{"formula": "RhH2", "sg": "Fm-3m", "xc": "r2SCAN+rVV10", "highest Γ-point phonon frequency without LO–TO splitting [1/cm]": 1057, "lowest optical phonon frequency [1/cm]": 427, "in-phase vibration frequency of H and its periodic replicas [1/cm]": 805}
{"formula": "CsRb2AlF6", "sg": "#129", "xc": "r²SCAN", "magnetic moment [Bohr magnetons per atom]": 0.00}
{"formula": "LiGaTeS", "sg": "Pna21", "xc": "r²SCAN", "density [g/cm^3]": 3.99, "E_compound − E_competing phases [meV per atom]": 32, "cohesive energy (E_coh) [eV/atom]": 3.35}
{"formula": "La3ONS2", "sg": "#12", "xc": "r²SCAN", "heat of formation [eV/atom]": -2.65}
{"formula": "SO4Cl2", "sg": "#5", "xc": "r²SCAN", "electric field gradient V_zz at the Cl site [10²¹ V/m²]": 68.09, "field-gradient asymmetry (V_xx − V_yy)/V_zz at the Cl nucleus": 0.04, "NQR frequency ν(³⁵Cl) [MHz]": 67.27, "³⁵Cl NQCC [MHz]": 134.50}
{"formula": "Sr3GeN", "sg": "#62", "xc": "a learned potential, harmonic, on a structure that the potential relaxed and DFT didn't", "lowest zone-center optical phonon frequency (MLIP, imaginary shown as negative) [1/cm]": 46, "MLIP highest zone-center phonon frequency without the non-analytical correction [1/cm]": 397, "minimum phonon frequency over cell-doubling q-points with a machine-learned interatomic potential (negative values denote imaginary frequencies) [1/cm]": -102, "frequency of the most unstable phonon mode with a machine-learned interatomic potential (negative, or 0 if all modes are stable) [1/cm]": -102, "maximum phonon frequency (machine-learning potential) [1/cm]": 410}
{"formula": "K2UZrO6", "sg": "#225", "xc": "r²SCAN", "clamped-ion dielectric permittivity ε(∞)": 4.60, "lowest optical phonon frequency [1/cm]": 79, "highest Γ-point phonon frequency including LO–TO splitting [1/cm]": 838, "maximum principal refractive index n_max": 2.14, "maximum principal value of the zirconium Born effective charge tensor [e]": 7.26}
{"formula": "Mn2SeS", "sg": "#59", "xc": "r²SCAN", "magnetic moment [Bohr magnetons per atom]": 0.00}
{"formula": "LiLa2VO6", "sg": "#14", "xc": "r²SCAN", "average volume per atom [Å³ per atom]": 11.7}
{"formula": "Zn2Si2O3(BO3)2", "sg": "#4", "xc": "HSE06", "calculated energy band gap [eV]": 5.92}
{"formula": "K2Na3NpO6", "sg": "#12", "xc": "r²SCAN", "density [g/cm^3]": 4.27, "cohesive energy (E_coh) [eV/atom]": 4.40}
{"formula": "Tc3As7", "sg": "#63", "xc": "r²SCAN", "average volume per atom [Å³ per atom]": 17.0}